crystal & space group & system & experimental value & functional & remark & result \\
\hline
L12 Fe3Ga & - & - & Fe3Ga (Fm-3m): ordered moment = 2.18 μB (for Fe, 298 K, site D) & BEEF-vdW & - & DOS within ~0.4 eV of EF 0.619 states/eV per atom; spin polarization ratio near the Fermi energy -24.47 %; highest spin moment of any atom 2.346 μB \\
rhombohedral BaCuF6 & R-3m & - & - & PBEsol & - & DOS within ~0.4 eV of EF 0.389 states/eV per atom; spin polarization ratio near the Fermi energy 65.18 %; highest spin moment of any atom 0.508 μB \\
trigonal Ba5O14V5 & P-3m1 & N replacing O (2-fold site), 1 in every 14 substituted & - & r²SCAN+rVV10 & - & DOS within ~0.4 eV of EF 0.235 states/eV per atom; spin polarization ratio near the Fermi energy 97.49 %; net μ_spin per cell 6 μB; highest spin moment of any atom 1.739 μB \\
tetragonal AuCa2Sr & P4/mmm & Ni replacing Au, 1 in every 8 substituted & - & HSE06 & - & DOS within ~0.4 eV of EF 0.742 states/eV per atom \\
Ba5Ca & Amm2 & - & - & HSE06 & - & DOS within ~0.4 eV of EF 1.367 states/eV per atom \\
L12 trinickel silicide & - & Mg replacing Si, 1 in every 8 substituted & - & PBEsol & - & DOS within ~0.4 eV of EF 0.780 states/eV per atom \\
cubic Ta15W & Pm-3m & Zr replacing Ta (site 1 of 4), 1 in every 30 substituted & - & rev-vdW-DF2 & - & DOS within ~0.4 eV of EF 1.272 states/eV per atom \\
monoclinic GeNiPt5Si2 & C2 & neutral Si-on-Ge antisite, 36-atom supercell & - & PBEsol & - & DOS within ~0.4 eV of EF 0.328 states/eV per atom \\
trigonal O6Pt2Ru & P-31m & - & - & optB88-vdW & - & DOS within ~0.4 eV of EF 0.449 states/eV per atom; spin polarization ratio near the Fermi energy -52.55 %; highest spin moment of any atom 1.243 μB \\
tetragonal BaFeLaO4 & I4mm & neutral Ba-on-La antisite, 35-atom supercell & - & r²SCAN & - & DOS within ~0.4 eV of EF 0.102 states/eV per atom; spin polarization ratio near the Fermi energy 5.13 %; net μ_spin per cell 23.71 μB; highest spin moment of any atom 3.867 μB \\
hexagonal Al2Ti & P6_3/mmc & vanadium replacing Ti, 1 in every 12 substituted & - & HSE06 & - & DOS within ~0.4 eV of EF 0.270 states/eV per atom \\
cubic Laves phase PuRu2 & - & Pt replacing Ru, 1 in every 16 substituted & - & PBEsol & doubtful & DOS within ~0.4 eV of EF 2.244 states/eV per atom; spin polarization ratio near the Fermi energy 61.53 %; net μ_spin per cell 32.66 μB; highest spin moment of any atom 4.601 μB \\
tetragonal Ca4CuGa & I422 & neutral interstitial O atom, 24-atom supercell & - & LDA & - & DOS within ~0.4 eV of EF 0.832 states/eV per atom \\
hexagonal Fe3SnTa2 & P6_3/mmc & - & - & PBEsol & - & DOS within ~0.4 eV of EF 1.005 states/eV per atom; spin polarization ratio near the Fermi energy 3.10 %; highest spin moment of any atom 1.571 μB \\
hexagonal Au2MgScSi2 & P-6m2 & neutral Au-on-Sc antisite, 24-atom supercell & - & LDA & - & DOS within ~0.4 eV of EF 0.301 states/eV per atom \\
orthorhombic BiSc4Te3 & Pmm2 & - & - & r²SCAN & - & DOS within ~0.4 eV of EF 0.603 states/eV per atom \\